Simulation summary

At the hybrid DFT (HSE06) level, Tl$_{4}$PI in R$\bar{3}$m, #166 (lattice fixed to that of Cs$_{4}$PI) shows a calculated smallest valence-to-conduction band gap at the same k-point of 0.367 eV. At the B1WC level, CsRbThGeS$_{4}$ in P2/m, #10 shows a calculated smallest valence-to-conduction band gap at the same k-point of 2.870 eV. According to hybrid DFT (HSE06), cubic Ca$_{2}$Sn (uniaxial [001] strain of +1%) has a calculated smallest valence-to-conduction band gap at the same k-point of 1.189 eV. As measured, unstrained Ca2Sn (Pnma) has a band gap of 0.9 eV (298 K). According to GW (G0W0@HSE06), GaAl$_{2}$P$_{2}$As in P3m1, #156 has a calculated smallest valence-to-conduction band gap at the same k-point of 2.904 eV.